| Compound | Symmetry | Case | Theory | Result |
|---|---|---|---|---|
| Zn2ZrF8 | #12 | - | DFT (r2SCAN) | Zn 3d orbital occupancy per atom 10; zinc 3d band centre (filled states only, valence band top at zero) -2.74 eV; Zr 4d orbital occupancy per atom 1.5; zirconium 4d band centre (filled states only, valence band top at zero) -3.66 eV; F 2p orbital occupancy per atom 5.7; fluorine 2p band centre (filled states only, valence band top at zero) -2.50 eV |
| PtAu2Sb6 | #162 | 121Sb Mössbauer resonance | r²SCAN+rVV10 | Sb isomer shift relative to InSb -1.91 mm/s; eQV_zz(Sb) -2.04 mm/s; V_zz at the Sb nucleus 4.65 ×10²¹ V/m²; asymmetry parameter η of the Sb EFG tensor 0.58 |